Calculated properties

Formula & Space group & System & Functional & Remark & Result \\
\hline
Co4InSe8 & F-43m, no. 216 & - & DFT (PBEsol) & - & average DOS within approximately ±0.4 eV of the Fermi level 0.616 states/eV per atom \\
CuMn2Sn2 & Pmma & - & hybrid DFT (HSE06) & - & average DOS within approximately ±0.4 eV of the Fermi level 0.345 states/eV per atom; spin polarization around the Fermi energy -6.80 %; maximum spin magnetic moment on a single atom 4.141 μ_B \\
AgInNi4 & F-43m, no. 216 & - & vdW-DF3-opt1 & not the ground state; doubtful & average DOS within approximately ±0.4 eV of the Fermi level 1.008 states/eV per atom \\
BiGaPt5 & P4/mmm, no. 123 & arsenic on the bismuth site, site fraction 1/4 & r2SCAN+SOC & - & average DOS within approximately ±0.4 eV of the Fermi level 0.358 states/eV per atom \\
GeSi2Sn & Pmm2, no. 25 & neutral germanium-site vacancy (next to 4 Si), periodic cell with 32 atoms & hybrid DFT (HSE06) & - & average DOS within approximately ±0.4 eV of the Fermi level 0.135 states/eV per atom \\
La3Pd4 & P2_1/m, no. 11 & neutral lanthanum-site vacancy (7-fold site), periodic cell with 28 atoms & N12 & - & average DOS within approximately ±0.4 eV of the Fermi level 0.674 states/eV per atom \\
Si3SrZn4 & P4/mmm, no. 123 & barium on the strontium site, site fraction 1/4 & r2SCAN-L & - & average DOS within approximately ±0.4 eV of the Fermi level 0.219 states/eV per atom \\
Pd6Si4Sr & P-6m2, no. 187 & platinum on the palladium site (12-fold site), site fraction 1/18 & hybrid DFT (HSE06) & - & average DOS within approximately ±0.4 eV of the Fermi level 0.295 states/eV per atom \\
Mg6Pd5Sn & C2/m, no. 12 & neutral nitrogen interstitial, periodic cell with 24 atoms & DFT (PBEsol) & - & average DOS within approximately ±0.4 eV of the Fermi level 0.320 states/eV per atom \\
ScSe & P6_3/mmc, no. 194 & sulfur on the selenium site (site 1 of 2), site fraction 1/16 & DFT-LDA & - & average DOS within approximately ±0.4 eV of the Fermi level 0.431 states/eV per atom \\
Pb3Th5 & P6_3/mcm, no. 193 & gallium on the lead site, site fraction 1/12 & HSE03 & - & average DOS within approximately ±0.4 eV of the Fermi level 0.633 states/eV per atom \\
Ag2In & Pnma, no. 62 & - & rev-vdW-DF2 & - & average DOS within approximately ±0.4 eV of the Fermi level 0.291 states/eV per atom \\
FeNi8Pt3 & P2/m, no. 10 & neutral nickel-site vacancy (site 1 of 5), periodic cell with 24 atoms & r2SCAN+rVV10 & - & average DOS within approximately ±0.4 eV of the Fermi level 0.978 states/eV per atom; spin polarization around the Fermi energy -65.91 %; net spin magnetic moment per cell 20.82 μ_B; maximum spin magnetic moment on a single atom 3.325 μ_B \\
CaCuMg & P4/nmm, no. 129 & neutral carbon interstitial, periodic cell with 48 atoms & optB88-vdW & - & average DOS within approximately ±0.4 eV of the Fermi level 0.580 states/eV per atom \\
BCPdY & P4/nmm, no. 129 & neutral palladium-on-yttrium antisite defect, periodic cell with 32 atoms & hybrid DFT (HSE06) & - & average DOS within approximately ±0.4 eV of the Fermi level 0.165 states/eV per atom \\
CaCu2O3 & Pmmn, no. 59 & bismuth on the calcium site, site fraction 1/8 & DFT (PBEsol) & - & average DOS within approximately ±0.4 eV of the Fermi level 0.288 states/eV per atom \\